Calculated properties

| Formula | Symmetry | System | Functional | Remark | Result |
|---|---|---|---|---|---|
| AlTa₂C MAX phase | - | - | r²SCAN+rVV10 | - | N(E) within ~0.4 eV of EF 0.293 states/eV per atom |
| trigonal Ga₅InPSb₅ | P3m1, trigonal | Zn_Ga defect (site 1 of 5), 1/20 substitution | PBEsol | doubtful | substitutional energy 0.24 eV |
| trigonal Al₅GaP₆ | P31m, trigonal | V_Al⁰ defect (site 1 of 2), 36-atom supercell, referenced to the pure elements | PBEsol | doubtful | formation energy E_f 4.96 eV |
| orthorhombic CsC | Pnma, orthorhombic | (010) facet, t_film = 9.8 Å | vdW-DF2 | doubtful: the cells may differ in a second way, such as a distortion that only some of them made, so their differences needn't come from the stated change | ionization potential (IP) 3.26 eV |